Au2Bi2O2SSe in P4mm
functional: HISS
computed min. direct gap: 1.587 eV

C3BrN in P21/m, keeping the C3ClN lattice
functional: RS-DDH
computed min. direct gap: 5.910 eV

Rb2HgGeSe4 in I-42m, ε_biax = -1% in the (100) plane
functional: HSE
computed min. direct gap: 2.701 eV

MgS in R3m
functional: r²SCAN+D3(BJ)
computed min. direct gap: 4.152 eV